At the DFT-r2SCAN level, Be3ZnTe4 (P-43m, no. 215) shows a bulk modulus of 57 GPa.